Simulation summary

| formula | symmetry | functional | result |
|---|---|---|---|
| hexagonal ThRh2 | P63/mmc | DFT (r2SCAN) | unscreened free-electron (Drude) plasma energy 2.48 eV; minimum unscreened plasma energy over polarizations 1.92 eV; first (lowest) plasmon energy 12.99 eV; percentage of solar radiation absorbed by an opaque slab 46 %; visible light transmission (VLT) through a 10 nm film 16 %; width of the hyperbolic region 0.00 eV |
| Li3TmBi2Se6 | C2/m | DFT (r2SCAN) | average Bader volume of Li 4.2 Å3; average Bader volume of Tm 15.3 Å3; average Bader volume of Bi 22.8 Å3; average Bader volume of Se 35.3 Å3 |